formula; symmetry; system; theory; remark; E_pl of the lowest plasmon mode (best-conducting or average polarization) [eV]
AcBi2NaTe; P4/nmm; -; r2SCAN, for the best-conducting or the mean polarisation; -; 13.93
Be2Si4Y3; P-62m; -; r2SCAN, for the best-conducting or the mean polarisation; above a zero of ε1 at 0.88 eV that is too damped to count; 15.99
BiTaSe2; P-6m2; wavelength: 633, thickness: 10; r2SCAN+rVV10, for the best-conducting or the mean polarisation; -; 19.60
B4Hf3Hg2; P-3m1; -; r2SCAN+rVV10, for the best-conducting or the mean polarisation; -; 18.82
Au2BaSn2; P4/nmm; -; r2SCAN, for the best-conducting or the mean polarisation; -; 11.09
cubic Zr2C; Fd-3m; -; r2SCAN, for the best-conducting or the mean polarisation; -; 16.48
Al2Ba; Fd-3m; -; r2SCAN, for the best-conducting or the mean polarisation; -; 11.13
Li2PPt; P6_3/mmc; wavelength: 633, thickness: 10; r2SCAN, for the best-conducting or the mean polarisation; -; 17.80
cupric sulfide (CuS); F-43m; wavelength: 1240, thickness: 200; r2SCAN, for the best-conducting or the mean polarisation; -; 2.50
K3SrNiGe; P4/nmm; -; r2SCAN, for the best-conducting or the mean polarisation; -; 3.71
Pd3Te2; R32; -; r2SCAN, for the best-conducting or the mean polarisation; -; 15.58
O6Ta2Y; Pmn2_1; -; r2SCAN, for the best-conducting or the mean polarisation; -; 1.90
Fe2Si2Zr; I4/mmm; -; r2SCAN, for the best-conducting or the mean polarisation; above a zero of ε1 at 0.60 eV that is too damped to count; 19.11
anti-CdI2-type dititanium monoxide; -; -; r2SCAN+rVV10, for the best-conducting or the mean polarisation; -; 6.78
CaCdHg; P-6m2; -; r2SCAN, for the best-conducting or the mean polarisation; -; 1.98
Ca3PdSr; Pm-3m; wavelength: 633, thickness: 10; PBEsol, for the best-conducting or the mean polarisation; -; 7.14